Simulation summary

crystal & case & functional & remark & result \\
\hline
the aqueous oxidation of the Si-H bond of SiH(SiH3)2-H (a cluster model of silicon) by HOCl & 3 further explicit waters, etchant at 1 mol/L, one-step oxidation & ωB97M-V/SMD//B3LYP-D4 & this method missed its lab check & electronic energy of the transition state relative to the separated reactants (Si-O forms, H-O forms, Si-H breaks, O-Cl breaks and H transfer) 95.7 kJ/mol \\
aqueous cleavage of the Ge-O bond of Ge(GeH3)3-OGeH3 (a cluster model of germanium's native oxide) by H2O2 (keeping its O-O bond) & extra explicit H2O: 3, etchant: 1 mol/L, pathway: direct, no adduct & ωB97M-V/SMD//B3LYP-D4 & this method missed its lab check; no saddle was found, so a constrained structure stands in for it & electronic energy of the transition state relative to the separated reactants (Ge-O forms and Ge-O breaks) 58.5 kJ/mol \\
Si-Br cleavage reaction between the OH⁻ anion and halogen-etched silicon in aqueous media (cluster model: Si(SiH$_3$)$_3$-Br) & extra explicit H2O: 2, etchant: 1 mol/L, pathway: direct, no adduct & ωB97M-V/SMD//B3LYP-D4 & this method missed its lab check; no saddle was found, so a constrained structure stands in for it & electronic energy of the transition state relative to the separated reactants (Si-O forms and Si-Br breaks) -26.8 kJ/mol \\
aqueous oxidation of the Si-H bond of Si-H on the dimer of a nine-atom cage cut from Si(100) and capped with H (a cluster model of silicon) by H2O2 with HCl & extra explicit H2O: 3, etchant: 1 M and preassociated, oxidation: single-step & ωB97M-V/SMD//B3LYP-D4 & this method missed its lab check; probably too high, as this functional overestimates saddles with a long O-O bond & electronic energy of the transition state relative to the separated reactants (Si-O forms, H-O forms, Si-H breaks, O-O breaks and H transfer) 91.4 kJ/mol \\